Computed values

Within r²SCAN, S substituting for Sb (6-fold site) in InSb-IV in Cmcm (1 in 12) is found to have a DOS within ~0.4 eV of EF of 0.382 states/eV per atom. monoclinic zinc silicon diphosphide in C2 was studied in AFQMC, where its cohesive energy (E_coh) equals 3.610 eV atom⁻¹. tetragonal BeZnGe2As4 in I-4 was studied in PET-MAD-S 1.6+D3(BJ) (machine-learned potential), where its softest optical mode frequency at q = 0 (negative if unstable) equals 91.08 cm-1. Within optB86b-vdW, a 2D form of Hf2PtSe3Te3 is found to have a theoretical maximum gap around the Fermi energy of 0.404 eV and a theoretical energy separation between the highest filled and lowest empty states of 0.404 eV. tetragonal Cr3B2 in P4/mbm was studied in SevenNet-l3i5 (machine-learned potential), where its GH equals 147.4 GPa, its modulus of elasticity (Hill average) equals 380.1 GPa, its stiffness matrix element C11 equals 493.1 GPa, its stiffness matrix element C12 equals 216.5 GPa, its stiffness matrix element C13 equals 231.7 GPa and its stiffness matrix element C33 equals 375.0 GPa. Within LDA, a sheet of Fe2Ga2S5 in P63/mmc (2 layers) (remark: not the ground state) is found to have a work function φ of 4.30 eV. Within GGA-PBEsol, Ge substituting for Sn (site 4 of 4) in SrMg2Sn4 in P-1 (1 in 16) is found to have an energy of substitution of 0.10 eV. The (11-20) surface of LaAgSeTe in R-3m (9.5 Å film) was studied in SevenNet-0+D3(BJ) (machine-learned potential), where its surface energy σ equals 0.65 J m-2.